Calculated properties

Task: estimate the B2GP-PLYP-D3(BJ)//ωB97X-D3(BJ) result for gaseous MoMeCl4⁻ (triplet, anion of: tetrachloro(methyl)molybdenum) (remark: the singlet is spin-contaminated, so the true gap is probably about twice this).
Answer: E_el(S = 0) − E_el(S = 1) 0.38 eV

Q: What does PBEsol on HSE06 geometries give for the (Vac_Ga–Al_Ga) defect complex in InGaZnO4 (IGZO) (#10) (Ga and Zn ordered in rows, charge -2, spin 1/2, about Cs symmetry, nucleus: In with 6 O at 2.16 to 2.24 Å, 3.08 Å from the atom with the most spin)?
A: The ¹¹⁵In nuclear quadrupole coupling constant is 192 MHz and the local spin population from Voronoi analysis is -0.001 electrons.

Task: estimate the r²SCAN+rVV10 result for the ligand transfer F* + HCl → Cl* + HF, which hands Cl to a top Li atom (originally bonded to 5 F) on LiF(100) facet (surface area of 1.18 nm² per cell).
Answer: new chlorine–lithium bond length in the product 2.37 Å

Q: What does DLPNO-CCSD(T)/CBS//B3LYP-D4 plus ωB97M-V/SMD solvation give for the reaction SiH2F-SiH3 + HF (Si-Si cleavage, aqueous, Si cluster model) (3 additional explicit H₂O, etchant at 1 mol L⁻¹, associative reaction path) (remark: this method missed its lab check; the change with temperature is unreliable)?
A: The log10 of the Eyring rate constant per bond (s⁻¹) at 80 °C and 1 M etchant is -2.4.

Task: estimate the DFT-r2SCAN result for Sn on W's site in amorphous W2C (mean over sites) (remark: not checked against measurements; a learned potential made the glass; some hops differ from the host atom's; only 2 sites gave a value; sites were chosen for an easy hop of the host's atom).
Answer: E_b(solute–V_W), neighbouring pair, positive for attraction 0.02 eV

Q: What does rev-vdW-DF2 give for Sn substituting for Se in free-standing monolayer 2H-WSe2 (remark: such values missed their lab check)?
A: The (−2/−1) defect level above the top of the valence band is 1.95 eV, the (−2/−1) defect level below the bottom of the conduction band is -0.35 eV and the ε(-1/-2) vs. vacuum is -3.37 eV.

Task: estimate the HSE06 ΔSCF result for an O atom (bonded to 3 Al at 1.79 to 1.96 Å and 1 Hf at 2.39 Å; 1.9 Å into the amorphous Al2O3 from the interface) in a stack of HfO2 on Al2O3 (both amorphous) (remark: atoms' shifts narrowly missed their lab check; one small model of the interface; the band offset between the layers probably has the wrong sign).
Answer: E_B − ⟨E_B⟩ for O 1s (average taken inside the amorphous HfO2) 1.27 eV

Task: estimate the DFT-PBEsol result for Ca-doped monoclinic HfO2 (P21/c) with Ca on 3.12% of cation sites and charge-compensating vacancies on 1.56% of O sites (polar-phase (001) in-plane lattice, ε_∥ = +2%, this phase in its lowest-energy epitaxial orientation, single quasirandom Hf31CaO63 supercell) (remark: not checked against measurements).
Answer: min(a_pc, b_pc, c_pc) 5.122 Å, intermediate pseudocubic lattice constant 5.127 Å and largest of the three pseudocubic cell lengths 5.337 Å

Q: What does optB88-vdW//rev-vdW-DF2 give for the reaction CoCp(CO)* → Co(Cp)* + CO* on Si-terminated CoSi2(111) (remark: the same calculation in rev-vdW-DF2 missed its lab check)?
A: The activation energy (E_a) relative to the adsorbed reactant state is 0.50 eV.

Task: estimate the r²SCAN molecular dynamics result for a recoiling O atom in HfO2 (monoclinic baddeleyite structure, axes a < b < c, β = 99°, bonded to 3 Hf, 192-atom cell at 0 K, kicked about 3° off the line of one of its bonds, towards that neighbour, 3° from pointing at a bonded neighbour, 68° from the c axis, on a line that passes 0.1 Å from the Hf atom 2.0 Å ahead, one trajectory after a recoil of 35.7 eV) (remark: the pseudopotentials are a few % off in the closest collision).
Answer: PKA displacement at t = 2.71 fs 0.55 Å, PKA displacement at t = 3.82 fs 0.74 Å, PKA displacement at t = 5.66 fs 0.89 Å, PKA displacement at t = 8.57 fs 0.63 Å, PKA displacement at t = 12.55 fs 0.28 Å and PKA displacement at t = 18.55 fs 1.06 Å

Q: What does DFT-r2SCAN give for a free-standing (001) nanofilm (thickness 1.17 nm) of MoSi2 (molybdenum disilicide) (#139) (9 atomic planes, Si termination top and bottom, bulk-truncated d_12(Si–Mo) = 1.29 Å, 300 K, I ∥ [010]) (remark: not checked against measurements)?
A: The ballistic conductance per unit width at E − E_F = -0.2 eV is 6.17 G₀/nm, the ballistic conductance per unit width at E − E_F = -0.1 eV is 3.45 G₀/nm, the ballistic conductance per unit width at E − E_F = +0.1 eV is 4.29 G₀/nm and the ballistic conductance per unit width at E − E_F = +0.2 eV is 4.77 G₀/nm.

Q: What does DFT-PBEsol give for wurtzite GaN with Mg on 16.7% of the cation sites and Zr on 16.7% of the cation sites ((0001) film at -2% biaxial strain, one quasi-random Ga32Mg8Zr8N48 cell, single domain) (remark: not checked against measurements)?
A: The piezoelectric constant e33 is 1.19 C/m2, the piezoelectric constant e31 is -0.64 C/m2, the piezoelectric constant e15 is -0.42 C/m2 and the e31,f is -1.13 C/m2.

Task: estimate the PBEsol ΔSCF on r²SCAN+rVV10 geometries result for a surface Mo atom (bonded to 10 Mo, and to 2 C of the adsorbate; level with the adsorbate-free surface's top heavy atom; one of 2 alike) beside intact adsorbed pyrrole on pristine molybdenum (110) substrate (surface coverage 0.89 nm⁻²) (remark: its lab check passed, but had no case like this).
Answer: BE(Mo 3d5/2) relative to the Fermi edge with single-line experimental calibration 227.55 eV and molybdenum 3d5/2 core-electron binding energy shift (ΔCEBE) from the same level in the substrate -0.34 eV

Q: What does DFT-r2SCAN give for a Ga atom (bonded to 4 O; 3.60 Å from the defect) at interstitial H (charge -1; as H on metal; nearest metals Ga at 1.5 Å, Ga at 3.0 Å, Ga at 3.1 Å, Ga at 3.1 Å and Ga at 3.2 Å) in glassy Ga2O3 (remark: not checked against measurements; a learned potential made the glass; usually not the lowest form at this charge; without the cell's charged background, about 0.2 eV higher per unit of positive charge; with the core hole its sign may differ)?
A: The Ga 1s binding energy shift in the initial-state approximation, relative to the Ga mean in the pristine film is -0.02 eV and the initial-state ΔBE(Ga 1s) vs. the same atom without the defect is -0.28 eV.

Q: What does HSE06-D3(BJ)//r²SCAN+rVV10 give for the reaction [C4H9O3P]H* + HfCl4 → [C4H9O3P]HfCl3* + HCl at a full inhibitor layer of butylphosphonic acid (bound by BuPO3H2 + OH* → PC4H10O3* + H2O; 4.7 per nm²), less one molecule per cell, on OH-terminated amorphous Ta2O5 (4.7 OH nm⁻²) (A = 1.27 nm² per cell) (remark: not checked against measurements; from a constrained structure, not a true saddle; one patch of a glass that a learned potential made; the products lie above the transition state; the reference layer relaxed to a lower form; the slab has a lower form)?
A: The saddle-point energy relative to the isolated reactants is -1.12 eV.

Task: estimate the r²SCAN+rVV10 result for Al,Sc-codoped polar orthorhombic (Pca2_1) Hf0.5Zr0.5O2 with Al on 3.12% and Sc on 3.12% of the cation sites and compensating vacancies on 1.56% of the O sites (fully relaxed, single Hf15Zr15AlScO63 SQS) (remark: not checked against measurements).
Answer: average high-frequency dielectric constant ε_∞ 4.80

Q: What does DFT-PBEsol give for tetragonal (P42/nmc) ZrO2 with Ga on 12.5% of the cation sites and F on 6.25% of the anion sites (stress-free, one quasi-random Zr28Ga4O60F4 cell) (remark: not checked against measurements)?
A: The min(a_pc, b_pc, c_pc) is 5.054 Å, the intermediate pseudocubic lattice constant is 5.059 Å and the largest of the three pseudocubic cell lengths is 5.229 Å.

Task: estimate the LAK on r²SCAN geometries result for a Zn atom (bonded to 4 O at 1.99 to 2.04 Å) in amorphous In-Zn oxide (In:Zn = 1:2) (defect-free, quenched sample 1) (remark: such values missed their lab check; a learned potential made the glass).
Answer: nuclear quadrupole coupling constant C_Q of ⁶⁷Zn -17.4 MHz

Task: estimate the r²SCAN+rVV10//rev-vdW-DF2 result for the reaction CH2CH(CH2)O* + O* → CH2CH(CH)O* + OH* on Rh(211) (remark: not checked against measurements; the slab's lower magnetic state isn't used).
Answer: reaction energy with each species adsorbed separately -0.70 eV

Task: estimate the r²SCAN-D4/SMD//B3LYP-D4 result for the aqueous cleavage of the Si-H bond of SiH(SiH3)2-H (a cluster model of silicon) by HF with H3O⁺ (3 extra explicit H2O, [preassociated etchant] = 1 M, direct route, no adduct) (remark: this method missed its lab check).
Answer: Gibbs free energy barrier at 25 °C (largest rise from the reactants or any preceding minimum) 91.4 kJ/mol and per-bond log10 TST rate (rate in s⁻¹) for 1 M preassociated etchant at T = 25 °C -3.2

Q: What does ωB97M-V/SMD//B3LYP-D4 with no outer waters give for the displacement of one H2O from [Co(H2O)6]²⁺(aq) by NCS⁻(aq) to form [Co(NCS)(H2O)5]⁺(aq) (ligand, in any protonation state: thiocyanate) (remark: this method missed its lab check; the method's mean absolute error on like measurements is 8.1 log units)?
A: The log stability constant (log₁₀ K) at 25 °C is 5.5 and the ΔG° of reaction at 25 °C is -31.4 kJ/mol.

Q: What does r²SCAN on PBEsol geometries give for titanium replacing copper at the 60-degree (1/2)⟨110⟩ dislocation in Cu (copper) (#225) (dislocation with b = 1/2⟨110⟩ lying along ⟨110⟩ in the (111) slip plane, defect–image distance 7.6 Å along the line) (remark: this method missed its lab check)?
A: The defect–dislocation interaction energy, with attraction counted as positive is 0.21 eV.

Q: What does optB88-vdW//rev-vdW-DF2 give for CH2C(CH)NC(CH3)NC(CH2)CH2 adsorbed on δ-Ni2Si(100) (b < a < c setting) with Ni termination (remark: the same calculation in rev-vdW-DF2 missed its lab check)?
A: The E_form (ref. CH4(g), NH3(g), H2(g)) is 8.26 eV.

Q: What does LAK give for P7Pd9Zr5 (#38) (geometry optimized at the r²SCAN level, axis convention a < c < b)?
A: The ρλ along the a axis at constant λ is 51.8 ×10⁻¹⁶ Ω m², the ρ₀λ product along b (constant mean free path approximation) is 75.3 ×10⁻¹⁶ Ω m², the ρ₀λ product along c (constant mean free path approximation) is 42.8 ×10⁻¹⁶ Ω m² and the ρλ (constant λ, from direction-averaged σ) is 53.6 ×10⁻¹⁶ Ω m².